Calculated properties

| Crystal | Symmetry | Theory | Result |
|---|---|---|---|
| VLiRb2Br6 | C2/m, #12 | HSE06 | calculated direct gap Eg^dir 2.77 eV |
| CoNa4O3 | Cc, #9 | r²SCAN+U shifted to the HSE06 gap | n(0) 1.73; optical dielectric constant 2.99; n at 589 nm 1.80; long-wavelength refractive-index anisotropy 0.035; birefringence at a wavelength of 589 nm 0.035; Abbe number (νd) 13 |
| Pr2RuOsP2O2 | P-4m2 | r²SCAN | density of states at the Fermi level with spin-orbit coupling 0.20 per eV per atom |
| CoK3Cs3F8 | C2/m, #12 | r²SCAN+U shifted to the HSE06 gap | n(0) 1.47; optical dielectric constant 2.15; n at 589 nm 1.48; long-wavelength refractive-index anisotropy 0.002; birefringence at a wavelength of 589 nm 0.002; Abbe number (νd) 70 |
| GaLa2Sb | Cmcm, #63 | r²SCAN+rVV10 | mean imaginary part of the interband dielectric function from 800 to 2500 nm 13 |
| Fe2CrCl8 | Cm | r²SCAN+U+rVV10 | electron effective mass along the c axis 17 m0; conduction-band effective mass along b 24 m0 |
| C19H13BrOS | P-1, #2 | r²SCAN+rVV10 | valence-band separation Ev1 − Ev2 0.09 eV |
| Sn4AuTe2Se | P2/m, #10 | r²SCAN+rVV10 | average volume per atom 27 Å3/atom |